According to r2SCAN meta-GGA, a Pt atom occupying an Ag lattice site in orthorhombic AgTaS₃ in Cmcm, orthorhombic (1 in 6) has a lattice constant a of 3.385 Å, a b lattice parameter of 14.03 Å, a c-axis length of 7.755 Å, a mean distance between the dopant and its 2 nearest neighbours of 2.313 Å and a ΔV_atom/V_atom of -1.143 %. At the r2SCAN meta-GGA level, a Bi atom occupying a Se lattice site (site 1 of 2) in a sheet of antimony selenide (1 in 18) shows a calculated widest band gap in the vicinity of the Fermi level of 0.519 eV and a calculated electronic gap between occupied and empty levels of 0.000 eV. At the HSE06 hybrid DFT level, the (010) facet of monoclinic BeCdHgTe₃ in Cm, monoclinic (6.5 Å film) shows an ionization potential (IP) of 5.63 eV. At the DFT (PBEsol) level, a neutral Rb-site vacancy in tetragonal RbMg₄Bi₃ in P4/mmm, tetragonal (32-atom cell, from the pure elements) shows an E_f of 2.24 eV. According to r2SCAN meta-GGA, a neutral Ga-site vacancy in cubic Co₂GaGe in Fm-3m, cubic (32-atom cell) has a mean outward displacement of first-shell atoms from the defect site of 0.046 Å and a greatest distance moved by any host atom of 0.094 Å. At the r2SCAN meta-GGA level, the (010) surface of W2Si in Fddd (4.2 Å film) shows an average nearest-neighbour interatomic distance of 2.497 Å, a film thickness t from the outermost nuclear positions of 2.803 Å and a shortest interatomic contact of 2.441 Å. As measured, Nb2O5 (U3O8 type) has a band gap of 3.3 eV. According to DFT-LDA, B-niobium pentoxide in C2/c, monoclinic has a calculated widest band gap in the vicinity of the Fermi level of 2.379 eV and a calculated electronic gap between occupied and empty levels of 2.379 eV. At the DFT (PBEsol) level, the (100) facet of tetragonal U₂Ni₂Sn in P4/mbm, tetragonal (13.3 Å film) shows an electronic DOS in a window of about ±0.2 eV centered on the Fermi energy of 1.819 states/eV per atom, an electron spin polarization in an energy window around EF of 47.01 % and a largest local magnetic moment (spin contribution) of 1.172 μ_B. According to r²SCAN+SOC, a Pb atom occupying an In lattice site (9-fold site) in tetragonal AgIn₅ in I4/mcm, tetragonal (1 in 20) (remark: doubtful: it includes the strain energy of another functional's geometry) has a substitutional energy of 0.25 eV. At the HSE06 hybrid DFT level, rhombohedral Ti₇C₃N₄ in R-3m, rhombohedral shows a formation energy per atom of -1.53 eV/atom. According to M06-HF, tetragonal Y₂CdZnAs₂O₂ in P-4m2, tetragonal has a calculated energy gap of 5.93 eV. At the rev-vdW-DF2 level, hexagonal MoSeTe in P6₃mc, hexagonal shows an incompressibility of 46 GPa. At the r2SCAN meta-GGA level, FePtPd6Ni8 in Cmmm shows a mean Fe–neighbor distance (12 nearest neighbors) of 2.593 Å. At the HSE06 hybrid DFT level, a neutral S interstitial in monoclinic Zn₆S₅Se in Pm, monoclinic (24-atom cell) shows a calculated widest band gap in the vicinity of the Fermi level of 2.421 eV and a calculated electronic gap between occupied and empty levels of 2.421 eV. According to HSE06 hybrid DFT, an Al atom occupying a W lattice site in tetragonal ditungsten boride in I4/mcm, tetragonal (1 in 16) has an electronic DOS in a window of about ±0.4 eV centered on the Fermi energy of 0.365 states/eV per atom. At the DFT-LDA level, the (100) facet of monoclinic NaO₂Cl in C2/c, monoclinic (5.8 Å film) (remark: doubtful: it includes the strain energy of another functional's geometry) shows a surface energy σ of 0.27 J m⁻². At the r²SCAN+D3(BJ) level, a freestanding sheet of monoclinic Mo₂S₂SeTe in C2/m, monoclinic (2 layers) shows a cleavage energy Ecl of 0.46 J m⁻². At the DFT (PBEsol) level, a neutral Al-on-Ti antisite (site 2 of 2) in Ti4GaAlN2 in P-6m2 (32-atom cell, from the pure elements) shows an E_f of 2.02 eV. At the HSE06 hybrid DFT level, a (010) slab of NiAgSe₃ (about 12 Å thick (on the ordered crystal's own axes), with Te for the outermost Se) shows a calculated energy gap of 0.00 eV. At the DFT (PBEsol) level, orthorhombic Ba₅Se₄Te in Immm, orthorhombic shows a formation energy per atom of -1.98 eV/atom. According to r2SCAN meta-GGA, a neutral Co-site vacancy in cubic NbCo₂Cu in Fm-3m, cubic (32-atom cell, from the pure elements) has an E_f of 0.92 eV. At the r2SCAN meta-GGA level, tetragonal Fe₃Pt₂Ni₅ in P4/mmm, tetragonal shows an incompressibility of 208 GPa. According to HSE12, the (101) surface of RbCaCl3 in P4/mbm (4.4 Å film) has an electron affinity (EA) of 1.34 eV. According to DFT-LDA, an Ag atom occupying a Pd lattice site in hexagonal BaPd₂Al₃ in P6/mmm, hexagonal (1 in 12) has an electronic DOS in a window of about ±0.4 eV centered on the Fermi energy of 0.604 states/eV per atom. At the DFT (PBEsol) level, the (110) facet of tetragonal Sc₃RuAg₂ in P4/mmm, tetragonal (9.2 Å film) shows an electronic DOS in a window of about ±0.2 eV centered on the Fermi energy of 0.887 states/eV per atom. According to rev-vdW-DF2, an Al atom occupying a Sn lattice site (site 1 of 3) in orthorhombic La₂Pd₃ZnSn₄ in C222, orthorhombic (1 in 12) has an electronic DOS in a window of about ±0.4 eV centered on the Fermi energy of 0.421 states/eV per atom. At the r2SCAN meta-GGA level, tetragonal TiNb₂Cu in P4mm, tetragonal shows an electronic DOS in a window of about ±0.2 eV centered on the Fermi energy of 0.899 states/eV per atom and a ⟨vF⟩ of 3.570 10⁵ m/s. At the DFT (PBEsol) level, the (10-10) facet of hexagonal Sc₃Ru₂NiSn₃ in P-62m, hexagonal (19.2 Å film) shows a surface energy σ of 1.71 J m⁻². At the DFT (PBEsol) level, tetragonal NbAu₂Zn₃ in P4/mmm, tetragonal shows a volume per atom of 15.4 Å³ per atom. At the MACE-MPA-0 (machine-learned potential) level, a neutral Cr-site vacancy in cubic Cr₃Co in Pm-3n, cubic (32-atom cell, Cr-rich) shows an E_f of 2.18 eV. At the HSE06 hybrid DFT level, the (110) facet of cubic cesium silver iron chloride (7.1 Å film) (remark: not the ground state) shows an ionization potential (IP) of 7.15 eV. According to r2SCAN meta-GGA, the (110) surface of Zr6C3O2 in C2/m (14.1 Å film) has an E_vac − EF of 3.27 eV.